Within r²SCAN+rVV10, the band of the scissor of CH2 bonded to C and N (mixed with the antisymmetric deformation of CH3 bonded to C; antisymmetric deformation of CH3 bonded to N; the lower in wavenumber of 2 such; one mode per cell) at the reacting site before the step O-H* + (O)2Hf(NEtMe)2* → (O)3Hf(NEtMe)* + HNEtMe (earlier: Hf(NEtMe)4 binds at O-H and loses NEtMe as HNEtMe, then the grafted group loses NEtMe as HNEtMe to another O-H) on a-SiO₂ surface at a coverage of 4.1 OH/nm² (1.5 nm² cell) (remark: one small patch, and a learned potential made the glass) is found to have a proportion of the band due to the named motion of 41 %.